{"compound": "gaseous NbCl5⁻", "system": "doublet, anion of: niobium pentachloride", "method": "ωB97X-D3(BJ)", "shortest Nb-Cl distance (center to ligand) [Å]": 2.311, "longest Nb-Cl distance (center to ligand) [Å]": 2.399, "smallest Cl-Nb-Cl angle [degrees]": 90, "largest Cl-Nb-Cl angle [degrees]": 180}